When ZrPt3 [P6_3/mmc] (on the lattice of ZrNi3) is calculated with DFT (PBEsol), the mean distance to the nearest neighbour is 2.602 Å and the mean distance from the Pt site to its 12 nearest neighbours is 2.612 Å.